Simulation summary

Si0.5Ge0.5(100)-(2×1), with one H on each dimer atom, then modified (added HF: 1.6 per nm²), recoil ejection of SiF2 from the surface, kick along the outward normal to the group SiF2 as a whole, which has 1 Si-Si and 1 Si-Ge bonds to the surface and whose Si lies 1.45 Å below the highest atom, 1.22 nm² cell at 0 K, one trajectory after a recoil of 4.909 eV / r²SCAN molecular dynamics / magnetization integrated over the atomic spheres of the SiF2 at 464.8 fs 0.00 Bohr magnetons